Formula  Symmetry  Theory  Remark  Result
F3H2Li  Pnma  r2SCAN+rVV10  -  hole density of states mass 8.1 m_e; effective density of valence states at 300 K 5.8e+20 per cm³; distance to the next valence band 0.00 eV
MnZr8  I4/mmm  DFT (r2SCAN)  -  electrons outside the atoms per formula unit 0.20
strontium aluminum fluoride  I4/m  DFT (r2SCAN)  -  mean Bader charge (Sr) 1.76 e; mean Bader charge (Al) 2.64 e; mean Bader charge (F) -0.88 e
Ag3Zn5  Cmmm  DFT (r2SCAN)  metallic, and in good metals electrons carry most of the heat  electronic thermal conductivity by Wiedemann Franz at 300 K 120 W/(m K); bulk over shear modulus 4.69; longitudinal sound speed 3.87 km/s; transverse sound speed 1.58 km/s; mean sound speed 1.79 km/s; Debye temperature 215 K; minimum lattice thermal conductivity 0.64 W/(m K)
Ta2RuSi2  P4/mbm  DFT (r2SCAN)  -  nearest neighbours (Ru–Si) 2.35 Å; nearest neighbours (Ta–Si) 2.67 Å
Mg2RhAu  P4/mmm  DFT (r2SCAN)  -  shear modulus 55.0 GPa; Young's modulus 142 GPa; Poisson ratio 0.29; density 9.13 g/cm³; hydrostatic bulk modulus 114 GPa; universal anisotropy index 1.0
K2O12PuW3  R-3m  r2SCAN+U  -  volume 16 Å³/atom
AcLiN3Nb  C2/c  DFT (r2SCAN)  -  energy of formation -1.3 eV/atom